Computed values

Formula	Space group	expt.	Theory	Result
Ga2Se5	P21212	-	r2SCANh	electronic permittivity 6.93; lowest optical vibration at Γ 32 cm⁻¹; highest vibration at Γ, with the longitudinal shift 294 cm⁻¹
monoclinic SnSi2O6	C2/c	-	DFT (r2SCAN)	electronic permittivity 2.90; lowest optical vibration at Γ 126 cm⁻¹; highest vibration at Γ, with the longitudinal shift 1210 cm⁻¹
monoclinic La2B8O15	P2/c	-	DFT (r2SCAN)	electronic permittivity 3.41; lowest optical vibration at Γ 79 cm⁻¹; highest vibration at Γ, with the longitudinal shift 1345 cm⁻¹
β-silver(I) iodide	-	electronic permittivity 4.2 (β (wurtzite))	DFT (r2SCAN)	electronic permittivity 4.59; lowest optical vibration at Γ 18 cm⁻¹; highest vibration at Γ, with the longitudinal shift 116 cm⁻¹; mean frequency of the polar vibrations 97 cm⁻¹
triclinic AlGa3GeTe4	P1	-	r2SCANh	electronic permittivity 9.25; lowest optical vibration at Γ 70 cm⁻¹; highest vibration at Γ, with the longitudinal shift 360 cm⁻¹
AlBO3	Cc	-	DFT (r2SCAN)	electronic permittivity 2.64; lowest optical vibration at Γ 201 cm⁻¹; highest vibration at Γ, with the longitudinal shift 1457 cm⁻¹
orthorhombic TiNiNa2O4	Pbcm	-	HSE06, on the structure from r2SCAN+U	electronic permittivity 3.83
BaRe2O8	P31m	-	DFT (r2SCAN)	electronic permittivity 3.06; lowest optical vibration at Γ 31 cm⁻¹; highest vibration at Γ, with the longitudinal shift 1024 cm⁻¹